Computed values

According to r²SCAN, tetragonal LiScAgGa [I-4m2, no. 119] has a highest zone-centre vibration of the computed cell of 383.8 cm⁻¹. At the rVV10 level, triclinic ordered Hf0.5Ti0.5SSe [P1, no. 1] shows a highest zone-centre vibration of the computed cell of 318.0 cm⁻¹. According to PBEsol, monoclinic ordered Sr0.75Ca0.25SbN [Cm, no. 8] has a highest zone-centre vibration of the computed cell of 639.0 cm⁻¹ and an energy of mixing from CaSbN and SrSbN in the P21/m structure of 8.978 meV/atom. At the PBEsol level, Fe2P-type barium chloride shows a highest zone-centre vibration of the computed cell of 220.1 cm⁻¹. At the PBEsol level, triclinic ordered In2STe0.5Se1.5 [P1, no. 1] shows a highest zone-centre vibration of the computed cell of 329.2 cm⁻¹ and an energy of mixing from In2STe2 and In2SSe2 in the Imm2 structure of 4.168 meV/atom. At the r²SCAN level, valentinite (diantimony trioxide) shows a highest zone-centre vibration of the computed cell of 715.1 cm⁻¹. At the PET-MAD-S 1.6+D3(BJ) (machine-learned potential) level, CsGeFBr2 [P21/m] shows a highest zone-centre vibration of the computed cell of 499.6 cm⁻¹. At the SevenNet-0 (machine-learned potential) level, trigonal Ti2C (dititanium carbide) [P-3m1, no. 164] shows a highest zone-centre vibration of the computed cell of 627.1 cm⁻¹.